DFT results

With r²SCAN on r²SCAN+rVV10 geometries, we obtain for a surface Hf atom (bonded to 6 O, and to O of the adsorbate; 1.8 Å below the adsorbate-free surface's top heavy atom) beside the adsorbed product of the step (O)2Hf(C5H5)(NMe2)* + H2O → (O)2Hf(C5H5)(OH)* + HNMe2 (earlier: HfCp(NMe2)3 binds at O-H and loses NMe2 as HNMe2, then the grafted group loses NMe2 as HNMe2 to another O-H) on hydroxylated ($\bar{1}$11) face of monoclinic-phase HfO$_2$ bearing 2.3 terminal and 2.3 bridging OH groups per square nanometer (areal coverage of 0.76 per square nanometer) (remark: the product may have lower forms) a Bader charge of Hf (ground state) of 2.67 e and a Bader charge of Hf (with the core hole, counting its charge) of 2.81 e.